silicon on the aluminum site near the interface of a-Al<sub>2</sub>O<sub>3</sub> on a-SiO<sub>2</sub>, 1.0 Å from interface 2 in a-Al<sub>2</sub>O<sub>3</sub>, coordinated by 4 O by HISS (remark: one site in one model; one charge is only metastable; the glass itself may hold the carrier; the same calculation in HSE06 missed its lab check) => thermodynamic transition level ε(+1/0) relative to the valence band maximum of amorphous Al<sub>2</sub>O<sub>3</sub> 6.70 eV